Calculations on PdSr2BON (P4/nmm) with r2SCAN+rVV10 yield a net magnetization of 0.0 Bohr magnetons per atom.
With r²SCAN, we obtain for Sc2CaSr2O6 (I4/mmm) a net magnetization of 0.0 Bohr magnetons per atom.
With r²SCAN, we obtain for AuRhGe2 (P-3m1) a net magnetization of 0.0 Bohr magnetons per atom.
With vdW-DF3-opt2, we obtain for BaSbTe2F (P21/m) a net magnetization of 0.0 Bohr magnetons per atom.